Sn$_{3}$Cd$_{5}$Ge$_{2}$N$_{10}$ (I$\bar{4}$) was studied in r²SCAN, where its calculated density equals 6.87 g/cc, its energy relative to competing phases equals 89 meV atom⁻¹ and its E$_{coh}$ per atom equals 3.50 eV atom⁻¹.
CsZr2Au3Ga3 (P-6m2) was studied in r2SCAN+rVV10, where its heat of formation equals -0.5 eV atom⁻¹.
Within r²SCAN, AuAg$_{2}$Sb (Cmcm) is found to have a volume of 21 Å3/atom.
Within HSE06, Y16In15AlO48 (P-1) is found to have a net spin moment of 0.0 μB/atom.